First-principles data

Compound, System, Functional, Remark, Result
antiparallel bilayer of H-WTe2 in AbA CbC stacking, "sites lettered from the bottom, anions in capitals", DFT-LDA, not checked against measurements, absolute VBM position (referenced to the vacuum above) -4.971 eV; conduction band minimum relative to the top vacuum level -3.828 eV
pristine NiSi(010) in the Pnma setting with b as the smallest lattice parameter, "C atom (bonded to 3 H and N; one of 3 alike) of intact adsorbed NMe3, coverage 0.89 per nm²", RPBE ΔSCF on r2SCAN+rVV10 geometries, "its lab check passed, but had no case like this; the thin slab distorts; the surface is metastable, as it has a lower form", "C 1s BE (vs. E_F, one-point calibration to experiment) 286.27 eV"
Ge, "Fe interstitial, neutral, 2 unpaired electrons", r2SCAN + T-matrix, not checked against measurements; leaves out scattering by the defect's spin or reorientation; sensitive to a small gap between the defect's levels, "lowest frequency of resonant phonon scattering, identified from phase shifts, sharp or broad 3.7 THz"
Pca2_1 Hf₀.₅Zr₀.₅O₂(001) ferroelectric capacitor with Si-terminated CoSi₂(001) electrodes under short-circuit boundary conditions, "8 cation planes thick, ordered alloy, fluorite-type CoSi2 strained to fit the film, abrupt single-domain model, polarization counted from cubic fluorite, with 1/2 O added for each outermost cation at its top interface, polarized away from the top interface, at the interface that the polarization points toward", r2SCAN+rVV10, not checked against measurements; the electrode is strained by up to 5.1%, areal density of Zr(film)–Si(electrode) contacts 15.1 per nm²; min. contact length (film Zr to electrode Si) 2.86 angstrom; average Zr(film)–Si(electrode) contact distance 2.95 angstrom
As3≡Ga• dangling bond near the HfO₂/GaAs(110) interface, "1.0 Å into the GaAs from interface 1, the upper (110) face of GaAs against HfO2, total charge +1, reaction: Ga-H + H in a bond of the channel → bare Ga + H2", r2SCAN + transition-state theory with a kT/h prefactor, one path at one site in one model; the bonds that change differ from those named; not checked against measurements, "log10(k_forward [s⁻¹]), ZPE included, at 125 °C 7.9; log10(k_forward [s⁻¹]), ZPE included, at 400 °C 10.2; log10(k_reverse [s⁻¹]) at 125 °C, incl. ZPE 5.2; log10(k_reverse [s⁻¹]) at 400 °C, incl. ZPE 8.6"
Ru(acac)2(CO)₂* → Ru(acac)(CO)₂* + acac* step on Ru(0001) with 7.5 O per 100 Å² preadsorbed, "1.59 nm² cell, acac: acetylacetonate", optB88-vdW//rev-vdW-DF2, "the same calculation in rev-vdW-DF2 missed its lab check on clean surfaces' barriers; only an estimate, as no saddle converged", "forward barrier E_a,fwd, referenced to the adsorbed reactant 0.78 eV"
"fluorinated anatase TiO2(101), with 10.3 F per nm²", "reaction Ti* + 4 F* + SiI4(g) → Ti vacancy + TiF3I(g) + SiFI3(g) at a top Ti atom (originally bonded to 4 O and 2 F), 1.16 nm² cell", RPBE//r2SCAN+rVV10, r2SCAN+rVV10 missed its lab check on which materials etch, "overall reaction energy, normalized per atom removed 1.03 eV"
sapphire (Al₂O₃), "Pd on the Al site, charge -2, spin 1/2, about C1 symmetry, nucleus: Al with 6 O at 1.82 to 2.07 Å, 2.8 Å from the atom with the most spin", DD-PBE0 on HSE06 geometries, the isotropic part lacks core polarization, ²⁷Al Fermi contact coupling A_iso -3.41 MHz; axial part b of the aluminum-27 hyperfine interaction (A∥ = A_iso + 2b) 0.78 MHz